First-principles data

formula & space group & case & functional & remark & result \\
\hline
WMoVC$_3$ & P$\bar{6}$, No. 174 & - & vdW-DF3-opt2 & - & DOS within ~0.2 eV of E$_F$ 0.484 states/eV per atom \\
CaZnCN & P4/nmm, No. 129 & - & MACE-MPA-0 (machine-learned potential) & without LO-TO splitting & highest Γ-point phonon frequency 1117 cm-1 \\
Te$_4$As$_3$PSe$_2$ & Cm, No. 8 & - & r²SCAN+D3(BJ) & - & average distance between As and its 6 nearest neighbours 2.800 Å; average distance between P and its 6 nearest neighbours 2.761 Å \\
NbRuIrCo & Pmmm, No. 47 & - & HSEsol & - & K$_0$ 324 GPa \\
cubic rubidium magnesium chloride & - & (110)-plane biaxial strain: +1% & r2SCAN & without LO-TO splitting & highest Γ-point phonon frequency 265 cm-1 \\
ZnPt$_2$In & Pmm2, No. 25 & - & HSE06 & - & E$_f$ -0.60 eV per atom \\
Mo6PtGa & Pm-3 & - & r2SCAN & - & electron-phonon interaction constant lambda 0.443; electron MFP at 300 K 4.119 nm \\
Ba2CaRuS6 & I4/m & - & SevenNet-l3i5 (machine-learned potential) & - & elastic stiffness constant C$_{44}$ 15.09 GPa; Poisson's ratio (Voigt–Reuss–Hill average) 0.352; isotropic aggregate V$_P$ 4.263 km s⁻¹; v$_t$ (polycrystal) 2.034 km s⁻¹; Debye temperature from elastic constants 235.1 K \\
ScZn$_2$Ge & P4/mmm, No. 123 & - & PBEsol & - & intrinsic resistivity at 300 K 9.7 micro-ohm cm \\
LaZnGaAl$_2$ & Imm2, No. 44 & - & r2SCAN & - & intrinsic resistivity at 300 K 25.5 micro-ohm cm \\
TiAgZnAl & Pmmm, No. 47 & - & HSE06 & doubtful: it relaxed to a cell whose proportions differ from the given one's by over 8% & v$_t$ (polycrystal) 2.382 km s⁻¹; Debye temperature from elastic constants 316.6 K \\
LaCuAl$_2$Ga & I4mm, No. 107 & (001)-plane biaxial strain: +1.5% & PBEsol+D3(BJ) & - & mean atomic volume 18.6 Å³ per atom \\
Zr6PdIn & Pm-3 & - & HSE06 & - & mean atomic volume 21.4 Å³ per atom \\
Nb6IrPt & Pm-3 & - & vdW-DF2 & - & DOS within ~0.4 eV of E$_F$ 0.959 states/eV per atom \\
InAu$_2$Al & P4/mmm, No. 123 & - & PBEsol & doubtful: the cell is unstable against strain in DFT & elastic stiffness constant C$_{11}$ 129.0 GPa; elastic stiffness constant C$_{12}$ 80.85 GPa; elastic stiffness constant C$_{13}$ 103.0 GPa; elastic stiffness constant C$_{33}$ 124.0 GPa; elastic stiffness constant C$_{44}$ -20.21 GPa \\
Ag4TiS4 & I-42m & - & PET-OMat-S (machine-learned potential) & - & shear modulus (VRH average) 15.66 GPa; Young's modulus (Voigt–Reuss–Hill average) 42.03 GPa; elastic stiffness constant C$_{11}$ 75.42 GPa; elastic stiffness constant C$_{12}$ 37.13 GPa; elastic stiffness constant C$_{13}$ 32.48 GPa; elastic stiffness constant C$_{33}$ 52.09 GPa \\